Simulation summary

With rev-vdW-DF2 on r²SCAN+rVV10 geometries, we obtain for one N2 molecule in non-crystalline silicon oxycarbide containing 9 atom % C but no H (simulation cell Si42C10O64) (passing through a ring of 6 Si, 1 C and 5 O at one periodic cell's bottleneck, centred 1.73 Å from the nearest atom of the undisturbed structure, closest contact 2.29 Å between N of the gas and O of the glass) (remark: not checked against measurements; the glass is a bond-switching model; for the intact gas, which may also react with the glass) a permeation barrier (highest point on the lowest-barrier path through the glass, relative to the free gas) of 2.89 eV and a migration barrier from the lowest-energy site to the highest saddle point on the most favorable path through the glass of 3.20 eV.